| formula | case | theory | remark | transition-state level on the energy profile, with the gas-phase reactant as zero [eV] |
|---|---|---|---|---|
| cleavage of CH3CH2OH* into CH3CH2O* and H* on the (0001) face of ruthenium predosed with 1.9 chd per square nanometre | 1.59 nm² cell, chd: 1,3-cyclohexadiene | RPBE//rev-vdW-DF2 | any barrier to entering the layer is left out | 0.92 |
| the reaction (CH3)2NNH2* → N(CH3)2* + NH2* on Mo(110) precovered with 10.7 O per nm² | 1.12 nm² cell | RPBE//rev-vdW-DF2 | the layer has a lower arrangement that the search missed; any barrier to entering the layer is left out | 0.26 |
| reaction AlH3(N(CH3)3)* → AlH3* + N(CH3)3* on Ir(111) precovered with 2.5 Me-amd per nm² | 1.61 nm² cell, Me-amd: N,N'-dimethylacetamidinate | rev-vdW-DF2 | this method missed its lab check on clean surfaces' barriers; the barrier may be too high, as the path starts above the reactants' lowest state | -1.98 |